Computed values

formula & system & method & remark & result \\
\hline
gaseous triethoxyphosphine (P(OEt)3) & P atom (bonded to 3 O), isolated molecule & r2SCAN ΔSCF on r2SCAN+rVV10 geometries & - & P 2p3/2 core-electron binding energy (CEBE) relative to vacuum after calibration to a single measured line 137.93 eV; ΔBE(P 2p3/2) vs. gas-phase PH3 (reference P bonded to 3 H) 0.89 eV; P 2p3/2 XPS shift due to initial-state effects, relative to P with 3 bonded H neighbors in PH3 vapor 1.44 eV; P 2p3/2 final-state shift (screening part only) vs. P bonded to 3 H in PH3(g) -0.55 eV \\
C2H2 on the Ni/Si-terminated NiSi(010) surface (b < a < c setting) & - & detailed balance with unit sticking on RPBE//rev-vdW-DF2 & the same calculation in rev-vdW-DF2 missed its lab check on binding energies & log10 k_des(200 °C) in s⁻¹ -4.9; log10 k_des(300 °C) in s⁻¹ -1.1; log10 k_des(400 °C) in s⁻¹ 1.6 \\
OH-terminated amorphous TiO2 (4.1 OH nm⁻²) & bis(cyclopentadienyl)dimethylhafnium adsorbed, 1.46 nm² cell & transition-state theory on r2SCAN+rVV10 & not checked against measurements; one patch of a glass that a learned potential made & Arrhenius activation energy for molecular desorption (250 °C) 0.98 eV; lg(A/s⁻¹) for desorption of the undissociated molecule, T = 250 °C 18.1; log10[k_des,mol (s⁻¹)] at 150 °C 6.4; log10[k_des,mol (s⁻¹)] at 250 °C 8.7; log10[k_des,mol (s⁻¹)] at 350 °C 10.2; log10[k_des,mol (s⁻¹)] at 450 °C 11.2 \\
gas-phase dissociation SnMe2(tBu)⁺ → SnMe2⁺ + tBu & - & ωB97M-V//ωB97X-D3(BJ) & not checked against measurements & dissociation energy D_0 2.76 eV \\
Al(acac)I* → AlI* + acac* on the Al/Rh-terminated RhAl(110) surface & acac: acetylacetonate & harmonic transition-state theory on optB88-vdW//rev-vdW-DF2 & the same calculation in rev-vdW-DF2 missed its lab check on barriers; a pose with a barely broken bond is lower & lg(k_fwd/s⁻¹) at 200 °C -3.9; lg(k_fwd/s⁻¹) at 300 °C -0.9; lg(k_fwd/s⁻¹) at 400 °C 1.2 \\
HfCl4 adsorbed on hydroxylated MgO(111), with 13.1 bridging OH per nm² & coverage 1.09 per nm², intact & rev-vdW-DF2//r2SCAN+rVV10 & not checked against measurements & adsorption energy (negative if bound) -2.24 eV \\
gas-phase dissociative ionization e⁻ + MoCl(NCMe)2 → Mo(NCMe)2⁺ + Cl + 2 e⁻ & NCMe: acetonitrile & ωB97M-V//ωB97X-D3(BJ) & not checked against measurements & 0 K thermochemical limit for the reaction 8.34 eV \\
a free-standing (001) film of 6 cation layers cut from tetragonal (P42/nmc) Hf0.5Zr0.5O2 & indexed on a 3.6 × 3.6 × 5.2 Å cell, Hf and Zr in alternate planes, with 2 NH3 taken up on each face per 26 Å² cell & HSE06 on r2SCAN+rVV10 geometries & not checked against measurements; the lowest empty level may be a vacuum state; it may have no barrier to the lower form; sensitive to the arrangement of H; only metastable; the k-mesh can miss a band edge & electron affinity referenced to the mean vacuum level of the two surfaces 0.64 eV; calculated energy band gap (counting any surface states) 4.4 eV \\
SiO2 on 4H-SiC(0001) and (000-1) & Si atom (bonded to 4 O at 1.61 to 1.65 Å; 1.5 Å into the amorphous SiO2 from the interface at the C face (000-1) of 4H-SiC) in a stack & PBEsol ΔSCF on HSE06 geometries & atoms' shifts narrowly missed their lab check; one small model of the interface; the frozen core made Si's shifts 12% too large in test molecules; includes this model's interface dipole & ΔBE(Si 2p) vs. the 4H-SiC interior mean 2.14 eV; initial-state Si 2p binding-energy shift, referenced to the average in the 4H-SiC interior 1.05 eV; final-state contribution to the Si 2p core-level shift relative to the mean line inside the 4H-SiC 1.09 eV \\
an extra Cu atom in amorphous Na2Si2O5 & charge 0, mean over cells' lowest sites & HSE06 on r2SCAN geometries & not checked against measurements; a learned potential made the glass; charge or spin leaves the guest in some cells; an electronic state is unsure & solution energy relative to a free copper atom -0.54 eV \\
In-Ga-Zn oxide (amorphous, 5:1:6 metal atomic ratio) & O atom (bonded to 1 In and 3 Zn; 3.76 Å from the defect) at interstitial H (charge -1; as a hydroxyl; nearest metals Zn at 2.3 Å, In at 2.6 Å, In at 2.8 Å, Zn at 2.9 Å and In at 2.9 Å) & LAK on r2SCAN geometries & such values missed their lab check; a learned potential made the glass; it may ionize in a larger cell; metals trap two of the electrons, and in HSE06 such forms are almost never as stable as charge +1 & nuclear quadrupole coupling constant C_Q of ¹⁷O 1.64 MHz \\
niobium metal & platinum on a lattice site (Pt_Nb) & r2SCAN & the same calculation in PBEsol missed its lab check & triply degenerate eigenvalue of the elastic dipole tensor (> 0 for dilatation of the crystal) -5.1 eV \\
ionizing electron–TaCl3(OH) collision producing TaCl3 + OH⁺ + 2e in the gas phase & - & CCSD(T)//ωB97X-D3(BJ) & not checked against measurements; a ground state's spin is unsure & 0 K thermochemical limit for the reaction 17.75 eV \\
C at the Σ = 9 (221)[1-10] symmetric tilt grain boundary in fcc Rh & interstitial, 2.31 solute atoms per nm² & PBEsol + Landauer transport & the same calculation in r2SCAN missed its lab check on pure metals' clean boundaries; may not be converged & additional specific resistance due to the solute 0.063 fΩ m²; ASR (area-specific resistance) 0.471 fΩ m²; mean electron reflectivity 51.4 %; G/A (Landauer) 1.091 ×10¹⁵ S/m² \\
single Cu adatom on Cu(100) with a 3:1 Cu:In mixed surface layer & - & transition-state theory on PBEsol with r2SCAN+rVV10's prefactor & not checked against measurements; the adatom is metastable, as it's lower once it enters or rearranges the surface; the added element's arrangement is assumed & per-path rate constant for hopping in the lowest-barrier direction at 25 °C 4000 s⁻¹; per-path rate constant for hopping in the lowest-barrier direction at 100 °C 280000 s⁻¹; per-path rate constant for hopping in the lowest-barrier direction at 250 °C 3.5e+07 s⁻¹; per-path rate constant for hopping in the lowest-barrier direction at 400 °C 5.2e+08 s⁻¹ \\
monoclinic HfO2(010) between TiN(001) electrodes with 3.7 more O per nm² & interstitial O (1.7 Å into the monoclinic HfO2(010) from the electrode's outer plane; nearest its centre are O at 0.0 Å, Ti at 1.9 Å and Hf at 2.0 Å) in a stack & PBEsol on r2SCAN geometries & atoms' shifts narrowly missed their lab check; one small model of the interface; includes a wider rearrangement of the stack & initial-state O 1s core-electron binding energy shift (ΔCEBE) induced by the defect on one atom lying 3.1 Å from its centre, the lower in value of 2 classes at that radius -0.03 eV; initial-state O 1s BE shift due to the defect for the atom with the higher of 2 distinct values 3.1 Å from its center 0.18 eV; initial-state ΔBE(O 1s) due to the defect (avg. of 2 atoms, 3.2 Å from defect center) 0.01 eV; initial-state O 1s XPS shift produced by the defect at a single atomic site 3.3 Å from its center -0.03 eV; initial-state O 1s XPS shift produced by the defect at a single atomic site 3.4 Å from its center 0.01 eV; initial-state N 1s XPS shift produced by the defect at a single atomic site 3.5 Å from its center 0.02 eV \\
gaseous [(AlI3)2]⁻ & doublet, rearranged, anion of: aluminium triiodide dimer & ωB97X-D3(BJ) & - & Al–Al distance 2.717 Å; minimum interatomic separation between Al and I 2.484 Å \\
baddeleyite (zirconium oxide) & complex of oxygen-site chlorine and a vacant oxygen site (Cl_O–Va_O), charge +3, on the O site with 3 Zr at 2.05 to 2.16 Å, atom: O with 4 Zr at 2.03 to 2.33 Å, 3.0 Å from the defect & r2SCAN & - & QTAIM atomic charge of O in the ground state -1.33 e; Bader charge difference Δq of O (defective minus pristine crystal) 0.03 e \\
m-hafnium dioxide & oxygen-site nitrogen (N_O), on the O site with 3 Hf neighbours at a mean 2.08 Å, net spin 0 μB at charge +1 and 1 μB at charge 0 & DD-r2SCAN & one charge is never the lowest (negative U); a lower electronic state was found; such values missed their lab check & Franck–Condon relaxation energy in charge state +1 after a vertical transition from charge state 0 2.24 eV; Franck–Condon relaxation energy in charge state 0 after a vertical transition from charge state +1 4.33 eV \\
bare a-InGaZnO4 & C atom (bonded to 3 H and N; one of 10 alike) of intact adsorbed Ta(NMe2)5, coverage 0.86 per nm² & HSE06 ΔSCF on r2SCAN+rVV10 geometries & its lab check passed, but had no case like this; one small patch, and a learned potential made the glass; partly dissociated, with a bond stretched by over 18%; at best metastable, as a reacted form is lower; a bond of the surface opens & C 1s binding energy (referenced to the vacuum level of the adsorbate-free surface, calibrated to one measured line) 291.23 eV \\
single Co adatom on monolayer h-BN & - & transition-state theory on PBEsol with r2SCAN+rVV10's prefactor & the same calculation in r2SCAN+rVV10 missed its lab check on barriers & per-path rate constant for hopping in the lowest-barrier direction at 25 °C 1.4e+08 s⁻¹; per-path rate constant for hopping in the lowest-barrier direction at 100 °C 1.1e+09 s⁻¹; per-path rate constant for hopping in the lowest-barrier direction at 250 °C 1.1e+10 s⁻¹; per-path rate constant for hopping in the lowest-barrier direction at 400 °C 4.2e+10 s⁻¹ \\
gas-phase dissociative ionization e⁻ + GeCl3(OtBu) → GeCl2(OtBu) + Cl⁺ + 2 e⁻ & - & r2SCAN-D4//ωB97X-D3(BJ) & not checked against measurements & 0 K thermochemical limit for the reaction 16.78 eV \\
Ru(0001)-(2×2) with 0.25 ML of O in hcp sites & Cl atom (bonded to Ru of the surface; one of 3 alike) of reacted InCl3 (split into In (on Ru) and 3 × Cl (on Ru)), coverage 0.99 per nm² & PBEsol ΔSCF on r2SCAN+rVV10 geometries & not checked against measurements; other products may be lower & Cl 2p3/2 CLS vs. In-bonded Cl in gas-phase InCl3 (WF of the adsorbate-free surface added) -3.24 eV \\
the sixth transition state in the aqueous cleavage of the Si-N bond of Si(NH2)F2-NH2 (a cluster model of silicon nitride) by H3PO4 & 3 further explicit waters, etchant at 1 mol/L, associative path; at this point: Si-N breaks & B3LYP-D4/C-PCM & - & d(Si–N) for the bond to the leaving group 3.046 Å; absolute value of the imaginary frequency 118 1/cm \\
a vacancy of S beside a vacancy of S in the same plane in free-standing monolayer GaS & - & dielectric-dependent range-separated hybrid r2SCAN & such values missed their lab check & E(0/-1) - E_VBM 2.45 eV; E_CBM - E(0/-1) 1.85 eV; CTL (0/-1) w.r.t. vacuum -4.89 eV; E(-1/-2) - E_VBM 3.52 eV; E_CBM - E(-1/-2) 0.77 eV; CTL (-1/-2) w.r.t. vacuum -3.81 eV \\
cubic indium sesquioxide & indium-site magnesium (Mg_In), C2-symmetric In site, charge +1, no free-carrier scattering, 1e20 defects/cm³ & PBEsol (partly with r2SCAN force constants) + T-matrix and Boltzmann transport & the same calculation in r2SCAN missed its lab check on dopants that give free carriers & lattice thermal conductivity at 300 K with defect scattering from the mass difference only 12.3 W/m·K \\
one Ar atom on free-standing monolayer h-BN with a four-atom hole (one N and its three neighbours) whose 6 rim atoms each carry one H & - & rev-vdW-DF2 on r2SCAN+rVV10 geometries & r2SCAN+rVV10 missed its lab check on the few such cases measured; partly strain, at r2SCAN+rVV10's lattice constant & energy of the penetration transition state with respect to the free gas 1.67 eV; energy barrier Eb for crossing the membrane from the physisorption well 1.78 eV \\
gallium(III) nitride & gallium-site barium (Ba_Ga), charge -1 & HSE06 & from a small supercell, whose images affect the defect strongly & on-site IFC of Ba (softest axis) 14.7 eV/Å²; on-site force constant of Ba along the intermediate principal axis 14.7 eV/Å²; on-site spring constant k_max of barium in the direction of greatest stiffness 15.3 eV/Å² \\
single Na atom on freestanding 1T-HfS2 monolayer with one S vacancy in the top S layer & - & rev-vdW-DF2 on r2SCAN+rVV10 geometries & not checked against measurements & penetration barrier from above, relative to the landing site 3.17 eV; through-sheet diffusion barrier from below, starting at the landing site 3.29 eV \\
free-standing wurtzite (P6_3mc) AlN(11-20) slab with 10 cation layers & with 1 HF taken up on each face per 27 Å² cell & r2SCAN+rVV10 & not checked against measurements & ⟨d(F–cation)⟩ for surface F bound to 1 cation 1.68 Å; average atoms-in-molecules (AIM) charge per surface F atom bonded to 1 cation -0.87 e; average metal–nitrogen bond distance for surface N bonded to 3 cations 1.80 Å; mean net Bader charge of surface N coordinated to 3 metal atoms -2.31 e; average metal–NH bond length of surface μ_3-NH 1.89 Å; Bader group charge averaged over surface NH species with 3-fold cation coordination -1.61 e \\
sapphire (aluminium oxide) & oxygen-vacancy-assisted migration of oxygen-site fluorine, path: the lowest for long-range travel, charge +1 & DD-r2SCAN & a rival form or path lies close; not checked against measurements & migration volume (positive if pressure raises the barrier) 2.6 Å³; strain derivative of the migration barrier for biaxial strain in the (001) plane (tensile positive) -179 meV/%; (∂Em/∂ε)_min over orientations, uniaxial stress along [100], tension positive -81 meV/%; highest change in migration barrier per unit tensile strain over all orientations, uniaxial stress along [100] -31 meV/% \\
gas-phase electron–IrBr3 collision process yielding the IrBr2⁺ fragment ion, a neutral Br atom and 2 free electrons & - & r2SCAN-D4//ωB97X-D3(BJ) & not checked against measurements; a ground state's spin is unsure & 0 K thermochemical limit for the reaction 11.70 eV \\